polar orthorhombic (Pca21) ZrO2 with Ca on 6.25% of the cation sites and Nb on 12.5% of the cation sites, stress-free, one quasi-random Zr26Nb4Ca2O64 cell, uniform polarization reversal with the polar and spacer layers swapping roles by r2SCAN (remark: not checked against measurements) -> switching barrier 35.4 meV per formula unit, energy of the reversed state relative to the start, with the dopants left in place 5.2 meV per formula unit, spontaneous polarization (half the charge switched along c) 49.8 μC/cm²
monoclinic O2Zr (space group P2_1/c), Cl_O-Nb_Zr, charge +1, spin 1/2, on the O site with 3 Zr at a mean 2.09 Å, about C1 symmetry, nucleus: Nb with 6 O at 2.03 to 2.20 Å and 1 Cl at 2.37 Å, part of the defect and with the most spin by DD-PBE0 on HSE06 geometries (remark: transition-metal guests' couplings missed their lab check; the orbital term is left out, and may be large) -> axial ⁹³Nb hyperfine coupling b (A∥ = a + 2b) -82.0 MHz
Me-amd adsorbed on Ru(10-15) precovered with 17.7 Si per nm², 1.69 nm² cell, Me-amd: N,N'-dimethylacetamidinate by rev-vdW-DF2 (remark: this method missed its lab check on clean surfaces; the surface itself rearranges; the layer rearranges into a lower form than its reference; the layer is metastable; the clean surface's cell may differ in width) -> change in adsorption energy from the clean surface (positive if weaker) 0.71 eV
BiSbTe3 (space group P2/m), interstitial Ni, an ordered alloy, in the growth that favours it most, with chemical potentials relative to the elements of -0.5 eV for Ni by r2SCAN+rVV10 with HSE06 band edges (remark: an unsure finite-size correction; a lower state may be missing; the defect may not keep this charge in a larger cell; not checked against measurements) -> formation energy with Fermi level at valence band top (charge +4) 1.69 eV, formation energy with Fermi level at valence band top (charge +3) 1.40 eV
zinc-blende SeZn, N_Se-V_Se, charge +1, Cs symmetry, local vibrational mode: the 2nd highest of 4 by r2SCAN (remark: the structure may be metastable in r2SCAN) -> isotope shift of the harmonic wavenumber (¹⁵N in place of ¹⁴N at the defect's N) -17.2 cm-1
β-Si3N4(0001) with respective NH2 and NH surface densities of 6.0 and 6.0 nm⁻², reaction N-Ti(NMe2)3* + N2H4 → N-Ti(NMe2)2(NHNH2)* + HNMe2 (co-reactant's ligand exchange; following N-H* + Ti(NMe2)4 → N-Ti(NMe2)3* + HNMe2; the grafted Ti is bonded to one NH of the surface), cell area 1.50 nm² by transition-state theory on HSE06-D3(BJ)//r2SCAN+rVV10 with a ωB97M-V cluster correction (remark: r2SCAN+rVV10 missed its lab check on barriers) -> log10 of the rate constant of crossing the barrier in s⁻¹ (from the adsorbed state, 300 °C) 4.6, log10 of the rate constant of crossing the barrier in s⁻¹ (from the adsorbed state, 400 °C) 5.9
interstitial H near the Si3N4/Si(111) interface, 3.1 Å into amorphous Si3N4 from interface 2, bonded to 2 Si at charge +1 and to 1 Si at charge -1, EF at the Si VBM, H2 molecule reference by r2SCAN (remark: one site in one model; the H stays a proton, with its electrons on the stack's own atoms; not converged with the cell's size; not checked against measurements) -> formation energy (charge 0) -0.70 eV
amorphous Ga-Zn oxide (Ga:Zn = 5:1), O atom (bonded to 3 Ga; 2.58 Å from the defect) at interstitial H (charge -1; as a hydroxyl; nearest metals Zn at 2.5 Å, Ga at 2.5 Å, Zn at 2.6 Å, Ga at 2.8 Å and Ga at 3.0 Å) by r2SCAN (remark: such values missed their lab check; a learned potential made the glass; metals trap two of the electrons) -> quadrupole coupling C_Q of ¹⁷O 6.79 MHz, field-gradient asymmetry η 0.18
single Mn atom adsorbed at a close-packed step of Rh(100) by r2SCAN+rVV10 (remark: this method missed its lab check on metal adatoms; the program warned about an electronic state; the slab's magnetism may be an artefact) -> adsorption energy at the step's foot, from the free atom (negative if bound) -4.656 eV
HfO4Zr (space group Pc), Ag_Hf, spin magnetic moments of 0 and 1 μB in charge states -1 and -2, respectively by HSE06 (remark: such values missed their lab check) -> emission width at 0 K (electron capture at charge -1) 0.60 eV
bare (10-10)-oriented wurtzite ZnO surface, etch step *OH + *OH → *O + H2O(g) (H2O forming from OH and a neighbouring OH; once the site has reacted with 2 HF), cell area 1.34 nm² by transition-state theory on HSE06-D3(BJ)//r2SCAN+rVV10 (remark: not checked against measurements; the initial surface may have a lower form; the products lie above the transition state) -> log10 of the rate constant of crossing the barrier in s⁻¹ (25 °C) -15.8, log10 of the rate constant of crossing the barrier in s⁻¹ (250 °C) -3.3, log10 of the rate constant of crossing the barrier in s⁻¹ (600 °C) 3.4
added Co atom in a-LaAlO3, charge state +1, ground-state site in each structural model, averaged over models by r2SCAN (remark: this method missed its lab check; a learned potential made the glass) -> distance from Co to its nearest atom 1.96 Å
α-cristobalite SiO2(101) with 4.9 Q³ silanols/nm², C atom (in a molecule with no bond to the surface; bonded to 2 C and 2 Co) of intact adsorbed dicobalt hexacarbonyl tert-butylacetylene, adsorbate coverage of 0.61 per nm² by PBEsol ΔSCF on r2SCAN+rVV10 geometries (remark: its lab check passed, but had no case like this) -> core-level C 1s binding energy (from the vacuum level of the adsorbate-free surface, calibrated to one measured line) 290.14 eV
In-Ga-O in the amorphous phase (In:Ga at. ratio 1:5), O atom (bonded to 3 Ga; 3.63 Å from the defect) at an O vacancy holding one H (charge -1; as H on metal; the missing O was bonded to 1 In and 2 Ga; nearest metals Ga at 1.8 Å, In at 2.1 Å, Ga at 2.1 Å, Ga at 3.4 Å and Ga at 3.6 Å) by LAK on r2SCAN geometries (remark: such values missed their lab check; a learned potential made the glass; metals trap two of the electrons, and in HSE06 such forms are almost never as stable as charge +1) -> quadrupole coupling C_Q of ¹⁷O 5.17 MHz
amorphous HfO2 on an amorphous InGaZnO4 substrate, O atom (bonded to 2 Zn at 1.87 to 1.96 Å and 1 In at 2.07 Å; 1.7 Å from the defect's centre; at the interface) at interstitial H (charge +1; 1.7 Å into the amorphous HfO2 from the interface) in a stack by PBEsol ΔSCF on HSE06 geometries (remark: atoms' shifts narrowly missed their lab check; one small model of the interface) -> core-level O 1s binding-energy shift (relative to the mean line inside the atom's own layer without the defect) 0.32 eV, initial-state part of the O 1s shift (relative to the mean line inside the atom's own layer without the defect) 0.52 eV, final-state (screening) part of the O 1s shift (relative to the mean line inside the atom's own layer without the defect) -0.20 eV
transition-state structure for H diffusing into the Ti(0001) slab, H areal density 1.9 nm⁻², path endpoints: lowest-energy sites on the surface and up to 2.15 Å below it by rev-vdW-DF2 (remark: magnetic, but relaxed without spin) -> largest displacement of a host atom 0.40 Å, strain energy of the host lattice 0.29 eV
SiMe3(NMe2) adsorbed on bare tetragonal SrTiO3(001), TiO2-ended, associative (non-dissociative) adsorption at 0.83 nm⁻² by r2SCAN+rVV10 (remark: the real surface's reconstruction is left out; at best metastable, as a reacted form is lower in r2SCAN+rVV10) -> net Bader charge on the adsorbate 0.07 e, vacuum level shift on adsorption -0.60 eV
one F atom on free-standing graphene with a Stone-Wales defect by rev-vdW-DF2 on r2SCAN+rVV10 geometries (remark: r2SCAN+rVV10 missed the one such barrier measured; bonds of the sheet break open; the atom probably desorbs more easily than it passes; partly strain, at r2SCAN+rVV10's lattice constant) -> barrier to pass through the sheet from where it lands 5.66 eV
Ge(100)-2×1 with the dangling bond of every dimer atom saturated by one Br, etch step (*Ge)GeBr3 + HBr(g) → *GeH + GeBr4(g) (HBr breaking the last Ge-Ge back bond; once the site has reacted with 2 Br2), cell area 1.28 nm² by HSE06-D3(BJ)//r2SCAN+rVV10 (remark: not checked against measurements; includes the strain of a crowded layer; may include the relief of strain in an etched pit; other bonds change too) -> reaction energy (from the separated reactants to the separated products) -1.93 eV, reaction energy (from the separated reactants to the adsorbed products, before desorption) -2.37 eV, desorption energy of the gaseous product 0.44 eV
fluorinated α-Al2O3(0001), with 5.1 terminal F and 5.1 bridging F per nm², recoil ejection of AlF from the surface, kick along the outward normal to the group AlF as a whole with ligands that it shared with its neighbours, which has 5 Al-O and 2 F-Al bonds to the surface and whose Al lies 3.24 Å below the highest atom, 1.37 nm² cell at 0 K, one trajectory after a recoil of 33.07 eV, the departing fragment being the kicked atoms with any ligands that hung on them, less any that have broken away by r2SCAN molecular dynamics -> rise of the departing fragment (at 37.67 fs) 3.55 Å, rise of the departing fragment (at 44.59 fs) 4.02 Å, rise of the departing fragment (at 53.11 fs) 4.51 Å, rise of the departing fragment (at 64.49 fs) 5.04 Å, rise of the departing fragment (at 78.71 fs) 5.53 Å, rise of the departing fragment (at 97.52 fs) 6.01 Å
polar orthorhombic (Pca21) HfO2 with Y on 6.25% of the cation sites and compensating vacancies on 1.56% of the O sites, (001) film at -3% biaxial strain, one quasi-random Hf30Y2O63 cell, uniform polarization reversal through the tetragonal structure by PBEsol (remark: not checked against measurements) -> switching barrier 62.3 meV per formula unit, energy of the reversed state relative to the start, with the dopants left in place 20.0 meV per formula unit, spontaneous polarization (half the charge switched along c) 57.4 μC/cm²
amorphous Ga2O3, Ga atom (neighbours O at 1.91, 1.91, 1.95, 1.96, 1.98 and 2.29 Å; nearest metal Ga at 2.88 Å; 2.48 Å from the defect) at interstitial H (charge +1; as a hydroxyl; nearest metals Ga at 2.4 Å, Ga at 2.5 Å, Ga at 2.5 Å, Ga at 2.6 Å and Ga at 3.0 Å) by LAK on r2SCAN geometries (remark: such values missed their lab check; a learned potential made the glass) -> quadrupole coupling C_Q of ⁷¹Ga 11.6 MHz, field-gradient asymmetry η 0.68
rhombohedral AlF3, K_i by DD-RSH-CAM (remark: a lower state may be missing; the host's gap may be too wide; this method missed its lab check) -> transition level above valence band (+1/0) 14.64 eV, transition level below conduction band (+1/0) 0.89 eV
aqueous [TeOF4]²⁻, square pyramidal, singlet by B3LYP-D4/C-PCM with no outer waters -> zero-point energy 20.3 kJ/mol, coordination number of Te 5
cubic AlRu (space group Pm-3m), Ta randomly substituted for Al, 2.8 defects per 100 lattice sites, i.e. 6% of the Al sublattice, static lattice, directionally averaged by PBEsol + Kubo-Greenwood -> residual resistivity 11.4 μΩ cm, residual resistivity per defect concentration 4.0 μΩ cm per % of sites
indium substituting for silicon near the interface of amorphous SiO2 on amorphous InGaZnO4, 0.9 Å from interface 2 in a-SiO2, coordinated by 4 O by HISS (remark: one site in one model; includes a wider rearrangement of the stack; the same calculation in HSE06 missed its lab check) -> transition level above valence band of amorphous InGaZnO4 (0/-1) 1.37 eV
aqueous cleavage of the Si-Si bond of SiF-Si at a corner of a ten-atom cage cut from silicon and capped with H, as on a (111) face (a cluster model of silicon) by HF with H3O⁺, 3 additional explicit water molecules, 1 M preassociated etchant, associative pathway by r2SCAN-D4/SMD//B3LYP-D4 (remark: this method missed its lab check) -> Gibbs energy of the reactant complex relative to the separated reactants (25 °C) 32.5 kJ/mol, Gibbs energy of the first transition state relative to the separated reactants (Si-F forms and H transfer, 25 °C) 83.9 kJ/mol, Gibbs energy of the intermediate relative to the separated reactants (adduct, 25 °C) 80.6 kJ/mol, Gibbs energy of the second transition state relative to the separated reactants (Si-Si breaks and H transfer, 25 °C) 127.4 kJ/mol, Gibbs energy of the product complex relative to the separated reactants (25 °C) -42.5 kJ/mol
amorphous In-Ga oxide (In:Ga = 2:1), Ga atom (bonded to 4 O; 3.38 Å from the defect) at interstitial H (charge +1; as a hydroxyl; nearest metals In at 2.4 Å, In at 2.4 Å, In at 3.0 Å, Ga at 3.1 Å and Ga at 3.1 Å) by r2SCAN (remark: such values missed their lab check; a learned potential made the glass) -> quadrupole coupling C_Q of ⁷¹Ga 15.4 MHz, field-gradient asymmetry η 0.54
clean (10-10)-oriented AlN surface, surface N atom (bonded to 3 Al, and to C of the adsorbate; level with the adsorbate-free surface's top heavy atom) beside intact adsorbed Ru(EtCp)2, adsorbate coverage of 0.59 per nm² by r2SCAN ΔSCF on r2SCAN+rVV10 geometries (remark: its lab check passed, but had no case like this; partly dissociated, with a bond stretched by over 18%) -> core-level N 1s binding energy (from the vacuum level of the adsorbate-free surface, calibrated to one measured line) 401.89 eV, core-level N 1s binding-energy shift (relative to the substrate's own line) 0.78 eV, initial-state part of the N 1s shift (relative to the substrate's own line) 0.51 eV, final-state (screening) part of the N 1s shift (relative to the substrate's own line) 0.27 eV
amorphous WO3 network, one He atom, at the bottleneck of one simulation cell, centered 3.65 Å from the nearest atom of the unperturbed glass, shortest guest–host contact He···O 3.64 Å by rev-vdW-DF2 on r2SCAN+rVV10 geometries (remark: not checked against measurements; a learned potential made the glass; its cells are open ones, with large voids; counted from a lower form of the glass; the top is approximate, as no saddle converged) -> barrier to diffusion (highest point of the easiest path through the glass, relative to the lowest site) 0.00 eV
BaTiO3-based perovskite alloy with 2 Bi on the Ba sublattice and 2 Sc on the Ti sublattice per 8 formula units, Cm structure, one quasi-random supercell, no external stress, pseudo-cubic axes a, b, c from shortest to longest by PBEsol (remark: the same calculation in r2SCAN+rVV10 missed its lab check; the cell is polar, so this may be a frozen ferroelectric's response) -> soft-mode frequency along a 62 cm-1, soft-mode frequency along b 62 cm-1, soft-mode frequency along c 44 cm-1, soft-mode share of the ionic permittivity along a 0.14, soft-mode share of the ionic permittivity along b 0.14, soft-mode share of the ionic permittivity along c 0.17
amorphous In-Ga-Zn oxide (In:Ga:Zn = 2:3:1), O atom (neighbours Ga at 1.95 Å (which has 4 O), In at 2.09 Å (4 O), In at 2.26 Å (5 O), In at 2.43 Å (6 O); 2.96 Å from the defect) at an O vacancy holding one H (charge +1; as H on metal; the missing O was bonded to 2 In and 2 Ga; nearest metals Ga at 1.9 Å, In at 2.3 Å, Ga at 2.5 Å, In at 2.8 Å and Ga at 3.6 Å) by HSE06 on r2SCAN geometries (remark: such values missed their lab check; a learned potential made the glass) -> quadrupole coupling C_Q of ¹⁷O 3.41 MHz, field-gradient asymmetry η 0.64